First-principles data

HfSSe (P3m1), -1.5% biaxial strain in the (0001) plane by DFT (LDA) → lowest optical phonon at the zone centre (negative if imaginary) 106.3 cm⁻¹